Mg2Pd3Sr [P6/mmm] by DFT (r2SCAN) => states at the Fermi level per eV per atom of its element (Sr 4d) 0.42, states at the Fermi level per eV per atom of its element (Pd 4d) 0.11
MoPO4 [Cmcm] by r2SCAN+U => mean electron effective mass 1.20 m_e
LaPt2Al3 [P6/mmm] by DFT (r2SCAN) => interband ε2 (0.5 eV) 41, interband ε2 (0.75 eV) 17, interband ε2 (1 eV) 17, interband ε2 (1.25 eV) 17, interband ε2 (1.5 eV) 15, interband ε2 (2 eV) 13
Au2GaMg3 [P4/mmm] by DFT (r2SCAN) => states at the Fermi level 0.26 per eV per atom